Simulation summary

Intact adsorbed dicobalt hexacarbonyl tert-butylacetylene on bare m-HfO2(-111) surface (areal coverage of 0.76 per square nanometer) was studied in r²SCAN on r²SCAN+rVV10 geometries (remark: at best metastable, as a reacted form is lower), where its shift of the vacuum level by the adsorbate (relative to the adsorbate-free surface) equals -0.06 eV.